Within r2SCAN+rVV10, Ba2Sn (Pnma) is found to have a shear modulus of 12 GPa and a Young's modulus E of 30 GPa.

Within r2SCAN, WVTa2Se6 (P6322) is found to have a shear modulus of 58 GPa and a Young's modulus E of 140 GPa.

Nb5TiGeSb (Pmm2) was studied in r2SCAN, where its shear modulus equals 56 GPa and its Young's modulus E equals 151 GPa.

Within PBEsol, V2H (C222) is found to have a shear modulus of 45 GPa and a Young's modulus E of 126 GPa.

Ga3CsS5 (P21/c) was studied in r2SCAN+rVV10, where its shear modulus equals 15 GPa and its Young's modulus E equals 37 GPa.

Cu2AgNaO4 (P-1) was studied in r2SCAN+U, where its shear modulus equals 33 GPa and its Young's modulus E equals 89 GPa.

Within r2SCAN, HfLu2N3 (P-3m1) is found to have a shear modulus of 172 GPa and a Young's modulus E of 408 GPa.

Within r2SCAN, Al8Sc3Ge (Pmmm) is found to have a shear modulus of 62 GPa and a Young's modulus E of 152 GPa.

Within r2SCAN, Mo8Ta3Sc9Ge4Si12 (Pm) is found to have a shear modulus of 104 GPa and a Young's modulus E of 256 GPa.

Bi3Nd5 (P63/mcm) was studied in r2SCAN+rVV10, where its shear modulus equals 32 GPa and its Young's modulus E equals 81 GPa.

Within r2SCAN+rVV10, Sn2Ag3Ge3P6 (I-43m) is found to have a shear modulus of 38 GPa and a Young's modulus E of 97 GPa.

Within r2SCAN, CePbN (P4/nmm) is found to have a shear modulus of 27 GPa and a Young's modulus E of 71 GPa.